Calculated properties

* C2Mo2V(11-20) surface (R-3m, No. 166), t_film = 10.3 Å: PBEsol specific surface energy 3.3 J m⁻²
* AuHf4N2Zn (P-6m2, No. 187): r²SCAN+SOC (remark: doubtful: it includes the strain energy of another functional's geometry) enthalpy of formation -1.1 eV/atom
* VCl3 (C2/m): rVV10 enthalpy of formation -1.5 eV/atom; vs expt.: VCl3 (BiI3 type, R-3): formation enthalpy -137 kcal/mol
* Sc3In3Ga2N8 (Cm): HSE06 computed width of the largest electronic gap close to E_F 2.283 eV, computed occupied-unoccupied gap 2.283 eV
* permingeatite (Cu3SbSe4), Cu-site Mo (MoCu) (site 1 of 2), 16.7% Mo doping: r²SCAN density of electronic states g(E) within roughly 0.4 eV on either side of the Fermi level 0.260 states/eV per atom, spin polarization near E_F 32.13 %, total spin moment per cell 1.035 μ_B, max. atomic spin moment m_s 0.917 μ_B
* CdSb4Sn2Zn (I-4, No. 82): PBEsol enthalpy of formation 0.0 eV/atom
* S8Ti2VZr (P-1, No. 2): r²SCAN cell length a 5.511 Å, b-axis length 6.980 Å, c-axis lattice parameter 7.027 Å
* Co4CuNb (F-43m, No. 216), Co-site Zn (ZnCo), site fraction 1/16: r²SCAN substitution energy 0.1 eV
* Sc3SnN2 (P63/mmc), O substituting for N, 1 in 12: HSEsol density of electronic states g(E) within roughly 0.4 eV on either side of the Fermi level 0.208 states/eV per atom
* HfPt2S3Se3, N substituting for S (site 2 of 3) in a sheet, 1 in 9: TM (remark: doubtful) EA 5.3 eV
* Cu3Sn (P6_3/mmc, No. 194), Sn-site W (WSn), 25% W doping: HSE06 density of electronic states g(E) within roughly 0.4 eV on either side of the Fermi level 0.266 states/eV per atom
* Cd2SSe (Cmmm, No. 65): Stillinger-Weber (force field) atomic volume 29 Å3/atom
* 4H-silver: r²SCAN density of electronic states g(E) within roughly 0.2 eV on either side of the Fermi level 0.266 states/eV per atom, ⟨v_F⟩ 14.21 10⁵ m/s
* Cd3MgO8Zn4 (Pm, No. 6), Cd-site Hg (HgCd) (site 3 of 3), site fraction 1/6: HLE16 computed width of the largest electronic gap close to E_F 2.068 eV, computed occupied-unoccupied gap 2.068 eV
* YFe6Ga6 (Immm), neutral Fe-on-Ga antisite (site 2 of 3), 26-atom cell: PBEsol average outward displacement of the defect's nearest neighbors -0.029 Å, largest host-atom relaxation distance 0.081 Å
* CoFeGe2Sc (I-4m2, No. 119): PBEsol (remark: without LO-TO splitting) ω_max(Γ) 347 cm^-1
* Ag2AlY(110) surface (Fm-3m, No. 225), t_film = 4.8 Å: r²SCAN density of electronic states g(E) within roughly 0.2 eV on either side of the Fermi level 0.464 states/eV per atom
* Ni7Pd2PtRu2 (I4mm, No. 107): PBEsol enthalpy of formation 0.1 eV/atom
* Pt4Pd5Zn (Pmmm), (110) surface, 9.0 Å film: r²SCAN electron work function 5.3 eV
* AgAu2 (Fddd, No. 70), Ag-site In (InAg), site fraction 1/8: OFR2 (remark: doubtful: it includes the strain energy of another functional's geometry) substitution energy -0.5 eV
* Ba2GaTe4 (P2_1/m, No. 11), Te-site P (PTe) (site 2 of 3), site fraction 1/16: r²SCAN (remark: doubtful: the k-mesh, or the interpolation on it, may be too coarse) density of electronic states g(E) within roughly 0.4 eV on either side of the Fermi level 0.367 states/eV per atom
* TiAgIn (P63/mmc), (11-20) surface, 4.6 Å film: LDA electron work function 4.6 eV
* AgSbTe2 (silver antimony telluride) (P-3m1, No. 164), neutral antisite Ag on the Sb sublattice (AgSb) (site 2 of 2), 36 atoms/cell: HSE12s density of electronic states g(E) within roughly 0.4 eV on either side of the Fermi level 0.363 states/eV per atom
* Cd3HgSeTe4Zn (Pm, No. 6): PBEsol mixing energy relative to Cd3Hg2SeTe4 and Cd3Zn2SeTe4 in the R3m structure -0.415 meV atom⁻¹